r²SCAN predicts that AlB2 (P6/mmm, hexagonal) has a calculated density of 3.18 g/cm³, a ΔE vs. competing phases of 18 meV/atom, an E_coh per atom of 5.37 eV per atom and a DOS(E_F) of 0.12 per eV per atom. When AlB2 (P6/mmm) is measured, the density is 3.17 g/cm³ (hexagonal, X-ray).
r²SCAN predicts that BaAg2SiTe4 (I-42m, tetragonal) has a calculated density of 5.72 g/cm³, a ΔE vs. competing phases of 8 meV/atom and an E_coh per atom of 3.32 eV per atom.